First-principles data

Ca₂ZnN in #63 / r²SCAN+rVV10 / spin polarisation of the current, negative for the minority spin: 0.0 % / root-mean-square Fermi velocity: 4.51 10⁵ m/s / lowest plasma frequency of any direction: 0.61 eV / resistivity times mean free path: 26.7 10⁻¹⁶ Ω m² / resistivity times mean free path, along the best axis: 17.8 10⁻¹⁶ Ω m² / resistivity times mean free path, along the worst axis: 375.9 10⁻¹⁶ Ω m²
La₂SbCl₂ in #164 / r²SCAN+rVV10 / spin polarisation of the current, negative for the minority spin: 0.0 % / root-mean-square Fermi velocity: 4.09 10⁵ m/s / lowest plasma frequency of any direction: 1.15 eV / resistivity times mean free path: 27.8 10⁻¹⁶ Ω m² / resistivity times mean free path, along the best axis: 19.8 10⁻¹⁶ Ω m² / resistivity times mean free path, along the worst axis: 153.9 10⁻¹⁶ Ω m²
BaCu3TeS2 in Ama2 / r²SCAN / spin polarisation of the current, negative for the minority spin: 0.0 % / lowest plasma frequency of any direction: 1.25 eV / highest plasma frequency of any direction: 3.44 eV / resistivity times mean free path: 35.9 10⁻¹⁶ Ω m² / resistivity times mean free path, along the best axis: 19.1 10⁻¹⁶ Ω m² / resistivity times mean free path, along the worst axis: 81.8 10⁻¹⁶ Ω m²
Ac₃ZrBi₂Sb₃ in #193 / r²SCAN+rVV10 / spin polarisation of the current, negative for the minority spin: 0.0 % / root-mean-square Fermi velocity: 5.76 10⁵ m/s / lowest plasma frequency of any direction: 1.56 eV / resistivity times mean free path: 41.9 10⁻¹⁶ Ω m² / resistivity times mean free path, along the best axis: 21.5 10⁻¹⁶ Ω m² / resistivity times mean free path, along the worst axis: 79.2 10⁻¹⁶ Ω m²
Cs₃Tl₅ in #123 / r²SCAN+rVV10 / spin polarisation of the current, negative for the minority spin: 0.0 % / root-mean-square Fermi velocity: 4.79 10⁵ m/s / lowest plasma frequency of any direction: 1.20 eV / resistivity times mean free path: 69.0 10⁻¹⁶ Ω m² / resistivity times mean free path, along the best axis: 40.4 10⁻¹⁶ Ω m² / resistivity times mean free path, along the worst axis: 106.6 10⁻¹⁶ Ω m²
Mo2S3 in P21/m / r²SCAN+rVV10 / spin polarisation of the current, negative for the minority spin: 5 % / root-mean-square Fermi velocity: 3.97 10⁵ m/s / lowest plasma frequency of any direction: 1.02 eV / resistivity times mean free path: 26.2 10⁻¹⁶ Ω m² / resistivity times mean free path, along the best axis: 10.3 10⁻¹⁶ Ω m² / resistivity times mean free path, along the worst axis: 140.6 10⁻¹⁶ Ω m²
LiLaGe₂ in #62 / r²SCAN+rVV10 / spin polarisation of the current, negative for the minority spin: 0.0 % / root-mean-square Fermi velocity: 3.86 10⁵ m/s / lowest plasma frequency of any direction: 1.60 eV / resistivity times mean free path: 47.8 10⁻¹⁶ Ω m² / resistivity times mean free path, along the best axis: 31.3 10⁻¹⁶ Ω m² / resistivity times mean free path, along the worst axis: 72.0 10⁻¹⁶ Ω m²
Sc₅Zr₃In₄N₄ in #156 / r²SCAN / spin polarisation of the current, negative for the minority spin: 0.0 % / lowest plasma frequency of any direction: 0.50 eV / highest plasma frequency of any direction: 4.53 eV / resistivity times mean free path: 19.8 10⁻¹⁶ Ω m² / resistivity times mean free path, along the best axis: 13.3 10⁻¹⁶ Ω m² / resistivity times mean free path, along the worst axis: 938.4 10⁻¹⁶ Ω m²